Simulation summary

crystal & space group & case & functional & result \\
\hline
HfSF & P2₁3 & (201) facet & r2SCAN & surface energy 0.25 J/m2 \\
InAl₄BiSb₄ & R3m & - & HSE06+D3 & computed band gap 0.86 eV \\
Mo2P & P21/m & - & r2SCAN & formation energy -0.45 eV/atom \\
Pt2SnSiSe2 & P21 & temperature: 900, bands: hse06, carriers: holes, doping: 19 & strained cells' levels (r2SCAN, without spin-orbit coupling) & holes' deformation potential 1.9 eV \\
YCuZn₂Te₄ & R3m & - & an optimally tuned hybrid (PBE-based) & tuned share of exact exchange at short range 36.4 %; spread of the Wannier function that it's tuned on 3.26 Å² \\
KCaWReO₈ & P2/c & - & Slack's formula on r2SCAN's elastic constants & lattice thermal conductivity at 300 K by Slack's formula 1.0 W/(m K) \\
ZrN & P6₃/mmc & spin-orbit: if heavy & r2SCAN & phonon-limited resistivity at 300 K along the best direction 18.27 μΩ cm; ratio of the highest to the lowest resistivity by direction 2.56; phonon-limited resistivity at 77 K by Ziman's formula in r2SCAN, with any correction for spin-orbit coupling 2.08 μΩ cm; rise of the phonon-limited resistivity with temperature at 300 K in r2SCAN, with any correction for spin-orbit coupling 0.459 % per K; Drude lifetime of the electrons at 300 K in r2SCAN, with any correction for spin-orbit coupling 29.3 fs; plasma energy in r2SCAN, with any correction for spin-orbit coupling 2.33 eV \\
ThOs₄As₉P₃ & R3 & - & r2SCAN & computed band gap 0.64 eV \\
Al₃BC & P3m1 & - & r2SCAN & volume 12.3 Å³/atom \\
ScTa2S6 & C2/m & - & r2SCAN+rVV10 & plasma frequency along a 2.07 eV; plasma frequency along b 4.15 eV; plasma frequency along c 1.62 eV; highest plasma frequency of any direction 4.15 eV \\
LaTe₃ & Cmcm & - & r2SCAN & bulk modulus 33 GPa \\
CsSbO₃ & C2/m & - & PBE0 & volume 17.8 Å³/atom \\